Calculated properties

r2SCAN gives tetragonal WNi [P4/mmm, #123] (+1.6% equibiaxial strain in (001), other strain components zero) a nearest-neighbor distance averaged over all atoms of 2.667 Å, a minimum distance from Ni to its nearest neighbors of 2.667 Å and a longest Ni bond length in the first coordination shell of 2.696 Å. PBEsol predicts that monoclinic Ge2STe [Pm, #6] (sheared by +1.5% between the [001] and [010] axes) has a nearest-neighbor distance averaged over all atoms of 2.555 Å, a minimum distance from S to its nearest neighbors of 2.430 Å and a longest S bond length in the first coordination shell of 2.552 Å. PBE+D3(BJ) gives tetragonal SnCdO2 [P4/nmm, #129] (lattice parameters set to SnZnO2 values) a nearest-neighbor distance averaged over all atoms of 2.214 Å and an average distance from the Cd site to its 4 nearest neighbors of 2.206 Å. PBE gives orthorhombic Nb3W4Mo [Cmm2, #35] (+2% equibiaxial strain in (001), other strain components zero) a nearest-neighbor distance averaged over all atoms of 2.778 Å, a minimum distance from W to its nearest neighbors of 2.738 Å and a longest W bond length in the first coordination shell of 3.276 Å. r2SCAN gives triclinic HfWGeSiO8 [P-1, #2] (lattice parameters set to HfPbGeSiO8 values) a nearest-neighbor distance averaged over all atoms of 1.877 Å and an average distance from the W site to its 6 nearest neighbors of 2.033 Å. PBEsol gives tetragonal TlAlSe2 [I4/mcm, #140] (+2.25% equibiaxial strain in (100), other strain components zero) a nearest-neighbor distance averaged over all atoms of 2.637 Å, a minimum distance from Se to its nearest neighbors of 2.437 Å and a longest Se bond length in the first coordination shell of 2.437 Å. PBE gives α-Ti [P63/mmc] (+1% biaxial strain in the (0001) plane, other dimensions held) a nearest-neighbor distance averaged over all atoms of 2.883 Å, a minimum distance from Ti to its nearest neighbors of 2.883 Å and a longest Ti bond length in the first coordination shell of 2.963 Å. PBE gives Cu6AuSn [P4/mmm] (on the lattice of Cu6InSn) a nearest-neighbor distance averaged over all atoms of 2.721 Å and an average distance from the Au site to its 12 nearest neighbors of 2.722 Å. PBEsol predicts that Sr5Bi3 [P63/mcm] (+2.25% uniaxial strain along [1-100], other dimensions held) has a nearest-neighbor distance averaged over all atoms of 3.374 Å, a minimum distance from Bi to its nearest neighbors of 3.320 Å and a longest Bi bond length in the first coordination shell of 4.287 Å. PBE gives Ni4GeSi3 [R3] (-2.25% biaxial strain in the (10-10) plane, other dimensions held) a nearest-neighbor distance averaged over all atoms of 2.356 Å, a minimum distance from Ni to its nearest neighbors of 2.331 Å and a longest Ni bond length in the first coordination shell of 2.851 Å. PBE predicts that tetragonal Ca2TlTaO6 [P4/mmm, #123] (lattice parameters set to Ca2InTaO6 values) has a nearest-neighbor distance averaged over all atoms of 2.130 Å and an average distance from the Tl site to its 6 nearest neighbors of 2.096 Å. PBE gives cubic Ni2PdSn [Fm-3m, #225] (lattice parameters set to Ni2AuSn values) a nearest-neighbor distance averaged over all atoms of 2.687 Å and an average distance from the Pd site to its 8 nearest neighbors of 2.687 Å. PBE predicts that orthorhombic MnPtPdNi [Pmmm, #47] (lattice parameters set to MnCoPdNi values) has a nearest-neighbor distance averaged over all atoms of 2.610 Å and an average distance from the Pt site to its 12 nearest neighbors of 2.619 Å. PBE predicts that Sn2GeSi [Pm] (-3% uniaxial strain along [001], other dimensions held) has a nearest-neighbor distance averaged over all atoms of 2.536 Å, a minimum distance from Ge to its nearest neighbors of 2.441 Å and a longest Ge bond length in the first coordination shell of 2.711 Å. PBE gives Fe2AlB2 MAB phase (+1.6% equibiaxial strain in (001), other strain components zero) a nearest-neighbor distance averaged over all atoms of 2.035 Å, a minimum distance from Al to its nearest neighbors of 2.319 Å and a longest Al bond length in the first coordination shell of 2.319 Å. PBE gives orthorhombic CuSn4 [Ccce, #68] (+2% equibiaxial strain in (001), other strain components zero) a nearest-neighbor distance averaged over all atoms of 2.820 Å, a minimum distance from Sn to its nearest neighbors of 2.820 Å and a longest Sn bond length in the first coordination shell of 3.418 Å. PBEsol predicts that trigonal Ge3Si [P3m1, #156] (+2.4% equibiaxial strain in (0001), other strain components zero) has a nearest-neighbor distance averaged over all atoms of 2.458 Å, a minimum distance from Si to its nearest neighbors of 2.434 Å and a longest Si bond length in the first coordination shell of 2.466 Å. PBEsol gives a 2D slab of cadmium(II) selenide a nearest-neighbor distance averaged over all atoms of 2.738 Å, a thickness excluding van der Waals radii of 3.247 Å, an a-axis lattice constant of 3.876 Å and an average distance from the Cd site to its 5 nearest neighbors of 2.777 Å. PBE predicts that trigonal Cu2InGaO4 [P-3m1, #164] (+2.4% equibiaxial strain in (0001), other strain components zero) has a nearest-neighbor distance averaged over all atoms of 1.945 Å, a minimum distance from O to its nearest neighbors of 1.874 Å and a longest O bond length in the first coordination shell of 2.115 Å. PBE predicts that a 2D slab of SbInSeTe2 (lattice parameters set to SbBiSeTe2 values) has a nearest-neighbor distance averaged over all atoms of 2.966 Å, a thickness excluding van der Waals radii of 6.756 Å and an average distance from the In site to its 6 nearest neighbors of 2.969 Å. PBEsol gives trigonal In2ScAlN4 [P3m1, #156] (lattice parameters set to In2GaAlN4 values) a nearest-neighbor distance averaged over all atoms of 2.001 Å and an average distance from the Sc site to its 4 nearest neighbors of 2.043 Å. PBEsol predicts that cubic Pt7Li [Fm-3m, #225] (lattice parameters set to Pt7Cu values) has a nearest-neighbor distance averaged over all atoms of 2.745 Å and an average distance from the Li site to its 12 nearest neighbors of 2.745 Å. PBEsol predicts that orthorhombic SrPbTi2O6 [Pmm2, #25] (-2.25% equibiaxial strain in (010), other strain components zero) has a nearest-neighbor distance averaged over all atoms of 2.031 Å, a minimum distance from Sr to its nearest neighbors of 2.643 Å and a longest Sr bond length in the first coordination shell of 2.825 Å. PBEsol predicts that monoclinic LiCo2GaO4 [C2/m, #12] (+3% equibiaxial strain in (001), other strain components zero) has a nearest-neighbor distance averaged over all atoms of 1.966 Å, a minimum distance from Li to its nearest neighbors of 2.100 Å and a longest Li bond length in the first coordination shell of 2.100 Å.